Simulation summary

Crystal, System, Method, Remark, Result
"lone HF molecule on free-standing 2D h-BN with an 16-atom vacancy of four rings in a pyrene arrangement, the pore rim of 10 atoms each carrying one H", "faces of the relaxed defect differ, and one is labelled the upper face", HSE06-D3(BJ) on r2SCAN+rVV10 geometries, "r2SCAN+rVV10 missed its lab check on the few such cases measured; partly strain, at r2SCAN+rVV10's lattice constant; only a gas that has settled in a well meets a barrier", permeation TS energy (gas-phase reference) -0.13 eV
one He atom on free-standing monolayer 1H-MoSe2 with one Se vacancy in the upper face, -, rev-vdW-DF2 on r2SCAN+rVV10 geometries, "r2SCAN+rVV10 missed its lab check on the few such cases measured; partly strain, at r2SCAN+rVV10's lattice constant", permeation TS energy (gas-phase reference) 4.52 eV; diffusion barrier through the layer from the upper-side physisorption well 4.55 eV